First-principles data

evGW0@PBEsol gives rhombohedral PbGe2Br6 (space group R-3m, rhombohedral) a calculated max. energy gap near E_F of 3.180 eV and a calculated highest occupied to lowest unoccupied eigenvalue gap of 3.180 eV. HSE06 hybrid DFT gives BaTiS4 (space group C2/c) a calculated minimum direct energy gap of 2.362 eV. r2SCAN meta-GGA gives C substituting for N (site 1 of 3) in YSc4N5 (space group R-3m) (1 in 15) (remark: doubtful: the moment doesn't fit the electron count, so bands are partly filled on this k-mesh) a calculated highest occupied to lowest unoccupied eigenvalue gap of 0.000 eV. DFT-LDA gives cubic Al2Ge2O7 (space group Fd-3m, cubic) (remark: doubtful: it includes the strain energy of another functional's geometry) a formation energy per atom of -2.43 eV per atom. B1WC predicts that a neutral S vacancy (V_S) (next to 4 Cd) in monoclinic Cd2ZnS2Se (space group Cm, monoclinic) (24 atoms/cell) has a calculated max. energy gap near E_F of 2.051 eV and a calculated highest occupied to lowest unoccupied eigenvalue gap of 2.051 eV. GGA-PBEsol predicts that monoclinic MgHf2S4 (space group C2/m, monoclinic) (remark: without LO-TO splitting) has a highest Γ-point phonon frequency of 350 1/cm. HSE06 hybrid DFT gives the tetragonal SrAg2SbAs (100) surface (space group P4/nmm, tetragonal) (9.2-Å-thick slab) a density of states within about 0.2 eV of the Fermi energy of 0.463 states/eV per atom. r²SCAN+rVV10 predicts that BaCaMn4Bi4 (space group Pm) (remark: not the ground state) has a density of states within about 0.4 eV of the Fermi energy of 0.417 states/eV per atom, a near-E_F spin polarization of 12.91 % and a maximum local spin moment of 4.380 Bohr magnetons. r2SCAN meta-GGA gives the cubic MoCr (311) surface (space group Fd-3m, cubic) (5.4-Å-thick slab) a workfunction of 4.03 eV. BEEF-vdW predicts that a Pb substitutional on Al (Pb_Al) in orthorhombic ZnGa8Al2 (space group Cmmm, orthorhombic) (1 of 6 replaced) (remark: doubtful: the cells may differ in a second way, such as a distortion that only some of them made, so their differences needn't come from the stated change) has a density of states within about 0.4 eV of the Fermi energy of 0.364 states/eV per atom. r2SCAN meta-GGA predicts that Ga substituting for Ta in Ta2N (space group P-31m) (5.56% Ga) has an a-axis length of 5.300 angstrom, a cell parameter along the c axis of 4.918 angstrom, an average distance from the dopant site to its 3 nearest neighbors of 2.346 angstrom and an atomic volume change ΔΩ/Ω_0 of 0.092 %. DFT-LDA predicts that the tetragonal Ba2SrMg (110) surface (space group P4mm, tetragonal) (12.0-Å-thick slab) has a workfunction of 1.18 eV.